{"formula": "CuCl3", "sg": "C2/m", "xc": "PBEsol+SOC", "remark": "not the ground state", "magnetic moment [μB/atom]": 0.49}